First-principles data

At the collision theory for hard spheres 5 Å across level, the abstraction reaction SiH₃N(CH₃)₂ + OH → SiH₃N(CH₂)(CH₃) + H₂O in the gas phase (remark: not checked against measurements; no saddle was found, and the real rate may be far lower) shows a log10 rate constant (upper bound, cm3 molecule-1 s-1, 100 °C, high-P limit) of -9.2, a log10 rate constant (upper bound, cm3 molecule-1 s-1, 200 °C, high-P limit) of -9.2, a log10 rate constant (upper bound, cm3 molecule-1 s-1, 300 °C, high-P limit) of -9.1 and a log10 rate constant (upper bound, cm3 molecule-1 s-1, 400 °C, high-P limit) of -9.1.

At the collision theory for hard spheres 5 Å across level, the gas-phase ligand exchange Al(CH3CH(CH3)O)(CH3)2 + AlCl3 → Al(CH3)2Cl + Al(CH3CH(CH3)O)Cl2 (remark: not checked against measurements; no saddle was found, and the real rate may be far lower; the pair may be trapped as a complex) shows a log10 rate constant (upper bound, cm3 molecule-1 s-1, 100 °C, high-P limit) of -9.6, a log10 rate constant (upper bound, cm3 molecule-1 s-1, 200 °C, high-P limit) of -9.5, a log10 rate constant (upper bound, cm3 molecule-1 s-1, 300 °C, high-P limit) of -9.5 and a log10 rate constant (upper bound, cm3 molecule-1 s-1, 400 °C, high-P limit) of -9.5.

At the collision-limit rate theory on PBE0-D3(BJ)//ωB97X-D3(BJ) level, the vapor-phase conversion of ZnCl₂ and BH₃ into ZnHCl and BH₂Cl by exchange of ligands (remark: not checked against measurements; no saddle was found, and the real rate may be far lower) shows a log10 rate constant (upper bound, cm3 molecule-1 s-1, 100 °C, high-P limit) of -9.8, a log10 rate constant (upper bound, cm3 molecule-1 s-1, 200 °C, high-P limit) of -9.5, a log10 rate constant (upper bound, cm3 molecule-1 s-1, 300 °C, high-P limit) of -9.4 and a log10 rate constant (upper bound, cm3 molecule-1 s-1, 400 °C, high-P limit) of -9.3.

According to collision theory for hard spheres 5 Å across, the gas-phase ligand exchange Al(CH3CH(CH3)O)(CH3)2 + BH3 → AlH(CH3)2 + BH2OCH(CH3)2 (remark: not checked against measurements; no saddle was found, and the real rate may be far lower; the pair may be trapped as a complex) has a log10 rate constant (upper bound, cm3 molecule-1 s-1, 100 °C, high-P limit) of -9.2, a log10 rate constant (upper bound, cm3 molecule-1 s-1, 200 °C, high-P limit) of -9.2, a log10 rate constant (upper bound, cm3 molecule-1 s-1, 300 °C, high-P limit) of -9.1 and a log10 rate constant (upper bound, cm3 molecule-1 s-1, 400 °C, high-P limit) of -9.1.